DFT results

crystal & case & theory & remark & result \\
\hline
bare Si(100), with buckled dimers (p(2×2)) & Ga atom (bonded to 3 C, and to Si of the surface) of intact adsorbed GaEt3, coverage 0.85 per nm² & HSE06 ΔSCF on r2SCAN+rVV10 geometries & its lab check passed, but had no case like this; its calibration, in a metal, may not carry over; at best metastable, as a reacted form is lower & binding energy E$_b$ of the gallium 2p3/2 level with respect to the vacuum level of the surface without adsorbates (calibrated to one measured line) 1120.36 eV \\
aqueous-phase reaction between Cl$_2$ and Si(OH)$_3$(SiH$_3$) forming SiCl(OH)$_3$ and SiH$_3$Cl & undissociated molecules at 1 mol/L in pure water, no explicit solvent & ωB97M-V/SMD//B3LYP-D4 & checked against only a few measurements & Δ$_r$G(25 °C) -391.3 kJ mol⁻¹; electronic energy difference ΔE$_{el}$ (products minus reactants) -392.3 kJ mol⁻¹ \\